tantalum (Im-3m), in tension along [110], other stresses relaxed by r2SCAN (remark: past the first instability in r2SCAN) => spacing of the Ta-Ta neighbours stretched most by the load at 40% strain in tension 3.603 Å